DFT results

We ran r2SCAN+rVV10, harmonic on Hf4Be2GeSiTe2 (Imm2) and found that its 1D u_rms(Ge) at 298 K (r2SCAN+rVV10) is 0.062 Å.